Computed values

PBE+D3(BJ) gives a nanosheet of 3R-MoSSe (3 layers thick) (remark: doubtful) an electron affinity of 5.37 eV. DFT (PBEsol) predicts that ZrTi3Pd4Sn4 (P-43m) has a mean electron effective mass of 0.76 m_e. DFT (PBEsol) gives orthorhombic Ta3CN2(0 1 0) (Amm2) (18.5-Å-thick slab) (remark: doubtful: it includes the strain energy of another functional's geometry) a surface energy of 3.38 J/m2. PBE+D3(BJ) gives a sheet of VSSe (P63mc) (2 layers) a mean distance to the nearest neighbour of 2.380 Å, a height between the outermost atoms of 9.003 Å and a mean spacing of the layers of 5.939 Å. PBE0@PBE gives antifluorite lithium sulfide a calculated widest gap near the Fermi level of 4.992 eV and a calculated gap between filled and empty levels of 4.992 eV. PW91 predicts that orthorhombic ZrNb2(0 1 0) (Fmmm) (9.9-Å-thick slab) (remark: doubtful) has a density of states at the Fermi level of 1.529 states/eV per atom. SevenNet-0 (machine-learned potential) gives orthorhombic IrPtGe2 (Pmn21) a formation energy of -0.43 eV/atom. PBE+D3(BJ) predicts that a neutral vacancy on the Se sublattice (next to 1 Hf and 2 Zr) in monoclinic Hf2ZrSe6 (C2/m) (27 atoms per supercell) (remark: doubtful) has a net spin moment of the cell of 0.274 μB and a largest spin moment on one atom of 0.071 μB. DFT-LDA gives Sb substituting for Si in orthorhombic Ge2Si (F222) (-1% biaxial strain in the (110) plane (cubic {100}), 1 in 10 substituted) a calculated widest gap near the Fermi level of 0.342 eV and a calculated gap between filled and empty levels of 0.000 eV. DFT (PBE) gives B1 yttrium bismuthide a formation energy of -0.92 eV/atom. In the lab, it shows a formation enthalpy of -44 kcal/mol (NaCl type). DFT (PBE) gives hexagonal YAgPb (P-62m) a lattice constant a of 7.554 Å, a lattice constant c of 4.567 Å, a density of 8.918 g/cm³, a mean distance to the nearest neighbour of 3.008 Å and a mean distance from Pb to its 9 nearest neighbours of 3.083 Å. PET-MAD-S 1.6 (machine-learned potential) predicts that trigonal NbSeTe (P-3m1) (remark: doubtful: it includes the strain energy of another functional's geometry) has a formation energy of -0.74 eV/atom. DFT (PBEsol) gives Sc3In2N5 (I4/mmm) a lowest optical phonon at the zone centre (negative if imaginary) of 96.36 cm⁻¹. r2SCAN meta-GGA predicts that a neutral vacancy on the Ge sublattice in alpha-quartz germanium dioxide (P3221) (27 atoms per supercell) has a net spin moment of the cell of 4 μB and a largest spin moment on one atom of 0.887 μB. PBE0@PBE predicts that Si2CN4 (Aea2) has a calculated smallest direct gap of 6.546 eV. PW91 gives a (110) film of LiAg (about 11 Å thick, with Zn for the outermost Li) a work function of 4.32 eV.